Calculated properties

Compound & Space group & Method & Result \\
\hline
Mg2NiPdSb2 & R3m & r²SCAN+rVV10 & degree of current spin polarization (negative when minority-spin dominated) 0.0 % \\
orthorhombic YZn2 & Imma & r²SCAN+rVV10 & degree of current spin polarization (negative when minority-spin dominated) 0.0 %; rms Fermi velocity 4.93 10⁵ m/s; smallest unscreened plasma frequency for any polarisation direction 3.74 eV; ρλ product 15.2 10⁻¹⁶ Ω m²; resistivity × electron MFP, best axis 12.8 10⁻¹⁶ Ω m²; resistivity–mean free path product along the least favorable axis 17.4 10⁻¹⁶ Ω m² \\
tetragonal CsRh2PbBi & P4/nmm & DFT-r2SCAN & degree of current spin polarization (negative when minority-spin dominated) 0.0 %; smallest unscreened plasma frequency for any polarisation direction 0.64 eV; max. eigenvalue of the ωp tensor 3.31 eV; ρλ product 36.5 10⁻¹⁶ Ω m²; resistivity × electron MFP, best axis 24.9 10⁻¹⁶ Ω m²; resistivity–mean free path product along the least favorable axis 538.1 10⁻¹⁶ Ω m² \\
rhombohedral Zr2PCl2 & R-3m & DFT-r2SCAN & degree of current spin polarization (negative when minority-spin dominated) 0.0 %; smallest unscreened plasma frequency for any polarisation direction 0.16 eV; max. eigenvalue of the ωp tensor 2.14 eV; ρλ product 37.8 10⁻¹⁶ Ω m²; resistivity × electron MFP, best axis 25.3 10⁻¹⁶ Ω m²; rms Fermi velocity 2.32 10⁵ m/s \\
trigonal LaW3O9 & P-3m1 & DFT-r2SCAN & degree of current spin polarization (negative when minority-spin dominated) 0.0 %; smallest unscreened plasma frequency for any polarisation direction 4.00 eV; max. eigenvalue of the ωp tensor 4.58 eV; ρλ product 18.2 10⁻¹⁶ Ω m²; resistivity × electron MFP, best axis 16.7 10⁻¹⁶ Ω m²; resistivity–mean free path product along the least favorable axis 22.0 10⁻¹⁶ Ω m² \\
rhombohedral NaPd3 & R-3m & DFT-r2SCAN & degree of current spin polarization (negative when minority-spin dominated) 0.0 %; smallest unscreened plasma frequency for any polarisation direction 3.50 eV; max. eigenvalue of the ωp tensor 4.46 eV; ρλ product 13.5 10⁻¹⁶ Ω m²; resistivity × electron MFP, best axis 11.9 10⁻¹⁶ Ω m²; resistivity–mean free path product along the least favorable axis 18.6 10⁻¹⁶ Ω m² \\
hexagonal Nd5Sb3 & P6_3/mcm & r²SCAN+rVV10 & degree of current spin polarization (negative when minority-spin dominated) 0.0 %; rms Fermi velocity 3.25 10⁵ m/s; smallest unscreened plasma frequency for any polarisation direction 2.13 eV; ρλ product 22.3 10⁻¹⁶ Ω m²; resistivity × electron MFP, best axis 12.9 10⁻¹⁶ Ω m²; resistivity–mean free path product along the least favorable axis 35.2 10⁻¹⁶ Ω m² \\
rhombohedral BaY3Zn4Se2 & R-3m & DFT-r2SCAN & degree of current spin polarization (negative when minority-spin dominated) 0.0 %; smallest unscreened plasma frequency for any polarisation direction 1.62 eV; max. eigenvalue of the ωp tensor 3.15 eV; ρλ product 29.9 10⁻¹⁶ Ω m²; resistivity × electron MFP, best axis 23.1 10⁻¹⁶ Ω m²; resistivity–mean free path product along the least favorable axis 73.1 10⁻¹⁶ Ω m² \\
hexagonal Zr6OsPb2 & P-62m & DFT-r2SCAN & degree of current spin polarization (negative when minority-spin dominated) 0.0 % \\
tetragonal HfGeTe & P4/nmm & DFT-r2SCAN & degree of current spin polarization (negative when minority-spin dominated) 0.0 %; smallest unscreened plasma frequency for any polarisation direction 1.00 eV; max. eigenvalue of the ωp tensor 4.42 eV; ρλ product 31.0 10⁻¹⁶ Ω m²; resistivity × electron MFP, best axis 21.6 10⁻¹⁶ Ω m²; resistivity–mean free path product along the least favorable axis 243.5 10⁻¹⁶ Ω m² \\
monoclinic LaTh2B2C3 & P2/m & r²SCAN+rVV10 & degree of current spin polarization (negative when minority-spin dominated) 0.0 %; rms Fermi velocity 3.20 10⁵ m/s; smallest unscreened plasma frequency for any polarisation direction 2.03 eV; ρλ product 19.6 10⁻¹⁶ Ω m²; resistivity × electron MFP, best axis 15.7 10⁻¹⁶ Ω m²; resistivity–mean free path product along the least favorable axis 35.9 10⁻¹⁶ Ω m² \\
GeNb3Te3 & P63/m & r²SCAN+rVV10 & degree of current spin polarization (negative when minority-spin dominated) 0.0 %; rms Fermi velocity 2.47 10⁵ m/s; smallest unscreened plasma frequency for any polarisation direction 1.35 eV; ρλ product 48.7 10⁻¹⁶ Ω m²; resistivity × electron MFP, best axis 29.5 10⁻¹⁶ Ω m²; resistivity–mean free path product along the least favorable axis 72.2 10⁻¹⁶ Ω m² \\
orthorhombic Th3Tc3Ga8 & Immm & DFT-r2SCAN & degree of current spin polarization (negative when minority-spin dominated) 0.0 %; smallest unscreened plasma frequency for any polarisation direction 2.20 eV; max. eigenvalue of the ωp tensor 2.39 eV; ρλ product 28.2 10⁻¹⁶ Ω m²; resistivity × electron MFP, best axis 25.3 10⁻¹⁶ Ω m²; resistivity–mean free path product along the least favorable axis 30.8 10⁻¹⁶ Ω m² \\
rhombohedral Pr3Pt2 & R-3 & r²SCAN+rVV10 & degree of current spin polarization (negative when minority-spin dominated) 0.0 %; rms Fermi velocity 2.20 10⁵ m/s; smallest unscreened plasma frequency for any polarisation direction 2.11 eV; ρλ product 26.7 10⁻¹⁶ Ω m²; resistivity × electron MFP, best axis 26.1 10⁻¹⁶ Ω m²; resistivity–mean free path product along the least favorable axis 26.9 10⁻¹⁶ Ω m² \\
rhombohedral BaPaP2 & R-3m & DFT-PBEsol & degree of current spin polarization (negative when minority-spin dominated) 0.0 % \\
tetragonal Hf5AlPb2 & I4/mcm & r²SCAN+rVV10 & degree of current spin polarization (negative when minority-spin dominated) 0.0 %; rms Fermi velocity 2.44 10⁵ m/s; smallest unscreened plasma frequency for any polarisation direction 1.86 eV; ρλ product 23.5 10⁻¹⁶ Ω m²; resistivity × electron MFP, best axis 14.7 10⁻¹⁶ Ω m²; resistivity–mean free path product along the least favorable axis 33.6 10⁻¹⁶ Ω m² \\
hexagonal NbCrGe & P-62m & DFT-PBE & degree of current spin polarization (negative when minority-spin dominated) 0.0 % \\
Ba2Cd2P & R-3m & DFT-r2SCAN & degree of current spin polarization (negative when minority-spin dominated) 0.0 % \\
LiIr2Ga & Fm-3m & DFT-r2SCAN & degree of current spin polarization (negative when minority-spin dominated) 0.0 %; smallest unscreened plasma frequency for any polarisation direction 8.46 eV; max. eigenvalue of the ωp tensor 8.46 eV; ρλ product 5.5 10⁻¹⁶ Ω m²; resistivity × electron MFP, best axis 5.5 10⁻¹⁶ Ω m²; resistivity–mean free path product along the least favorable axis 5.5 10⁻¹⁶ Ω m² \\
cubic Co2FeSi & Fm-3m & DFT-r2SCAN & degree of current spin polarization (negative when minority-spin dominated) 98 % \\
orthorhombic Zr3AlN & Cmcm & DFT-r2SCAN & degree of current spin polarization (negative when minority-spin dominated) 0.0 %; smallest unscreened plasma frequency for any polarisation direction 1.79 eV; max. eigenvalue of the ωp tensor 5.33 eV; ρλ product 16.0 10⁻¹⁶ Ω m²; resistivity × electron MFP, best axis 8.4 10⁻¹⁶ Ω m²; resistivity–mean free path product along the least favorable axis 57.2 10⁻¹⁶ Ω m² \\
4Hb-TaS2 & - & r²SCAN+rVV10 & degree of current spin polarization (negative when minority-spin dominated) 0.0 %; rms Fermi velocity 4.22 10⁵ m/s; smallest unscreened plasma frequency for any polarisation direction 0.98 eV; ρλ product 17.1 10⁻¹⁶ Ω m²; resistivity × electron MFP, best axis 11.7 10⁻¹⁶ Ω m²; resistivity–mean free path product along the least favorable axis 218.9 10⁻¹⁶ Ω m² \\
Nb5B8Cl2 & Immm & r²SCAN+rVV10 & degree of current spin polarization (negative when minority-spin dominated) 0.0 %; rms Fermi velocity 5.58 10⁵ m/s; smallest unscreened plasma frequency for any polarisation direction 0.62 eV; ρλ product 13.7 10⁻¹⁶ Ω m²; resistivity × electron MFP, best axis 8.3 10⁻¹⁶ Ω m²; resistivity–mean free path product along the least favorable axis 576.8 10⁻¹⁶ Ω m² \\
orthorhombic ScPtGe & Pnma & DFT-r2SCAN & degree of current spin polarization (negative when minority-spin dominated) 0.0 %; smallest unscreened plasma frequency for any polarisation direction 3.34 eV; max. eigenvalue of the ωp tensor 4.88 eV; ρλ product 17.8 10⁻¹⁶ Ω m²; resistivity × electron MFP, best axis 11.5 10⁻¹⁶ Ω m²; resistivity–mean free path product along the least favorable axis 29.3 10⁻¹⁶ Ω m² \\